Calculated properties

Task: estimate the DD-PBE0 on HSE06 geometries result for the Ga_Si–V_Si pair in c-Si (charge 0, spin 1/2, about Cs symmetry, nucleus: Si with 3 Si at 2.37 to 2.44 Å, 3.73 Å from the atom with the most spin, mean of 2 alike) (remark: the isotropic part lacks core polarization).
Answer: isotropic ²⁹Si hyperfine coupling a -59.4 MHz and axial ²⁹Si hyperfine coupling b (A∥ = a + 2b) -4.18 MHz

Task: estimate the PBEsol on HSE06 geometries result for Ge on Si's site next to interstitial O in alpha-quartz SiO2 (P3221) (charge -1, spin 1/2, about C1 symmetry, nucleus: Si with 4 O at 1.60 to 1.62 Å, 4.25 Å from the atom with the most spin) (remark: the isotropic part lacks core polarization).
Answer: isotropic ²⁹Si hyperfine coupling a 1.47 MHz and axial ²⁹Si hyperfine coupling b (A∥ = a + 2b) -0.09 MHz

Task: estimate the r²SCAN on HSE06 geometries result for a vacancy of C in 3C-SiC (F-43m) (3C polytype, charge +1, spin 1/2, about Cs symmetry, nucleus: Si with 3 C at 1.86 to 1.90 Å, 3.04 Å from the atom with the most spin) (remark: the isotropic part lacks core polarization).
Answer: isotropic ²⁹Si hyperfine coupling a -127 MHz and axial ²⁹Si hyperfine coupling b (A∥ = a + 2b) -15.9 MHz

Task: estimate the hybrid DFT (HSE06) result for the Si_N–V_N pair in β-Si3N4 (charge -3, spin 1/2, on the N site with 3 Si at a mean 1.74 Å and the N site with 3 Si at a mean 1.74 Å, about C1 symmetry, nucleus: Si with 4 N at 1.71 to 1.75 Å, 3.23 Å from the atom with the most spin) (remark: the isotropic part lacks core polarization).
Answer: isotropic ²⁹Si hyperfine coupling a -51.6 MHz and axial ²⁹Si hyperfine coupling b (A∥ = a + 2b) -2.75 MHz